DFT results

[DFT-PBE] hexagonal In2GaAlS6 (P-6m2, No. 187): atomic volume = 21 Å^3/atom
[SevenNet-0 (machine-learned potential)] rhombohedral Sc2Al2C2Si (R3m, No. 160): elastic stiffness constant C44 = 24.14 GPa